[scalar-relativistic r²SCAN] two-atom system of uncharged B and Ar in free space, lowest-lying electronic state obtained: gap from the lowest to the next electron configuration found with the atoms 1.4 Å apart = 0.50 eV, gap from the lowest to the next electron configuration found with the atoms 1.5 Å apart = 0.60 eV, gap from the lowest to the next electron configuration found with the atoms 1.6 Å apart = 0.78 eV, gap from the lowest to the next electron configuration found with the atoms 2.4 Å apart = 0.90 eV, gap from the lowest to the next electron configuration found with the atoms 2.6 Å apart = 0.56 eV, gap from the lowest to the next electron configuration found with the atoms 2.8 Å apart = 0.34 eV
[r²SCAN on HSE06 geometries] rutile titanium(IV) oxide, substitutional fluorine on the oxygen site, charge 0, spin 1/2, about Cs symmetry, nucleus: Ti with 5 O at 1.98 to 2.04 Å and 1 F at 2.08 Å, with the most spin: atomic spin population (Voronoi partitioning) = 0.553 electrons